Calculated properties

| formula | space group | theory | near-Fermi-level density of states (DOS, window half-width ≈ 0.4 eV) [states/eV per atom] |
|---|---|---|---|
| rock-salt HgTe | Fm-3m | OFR2 | 0.534 |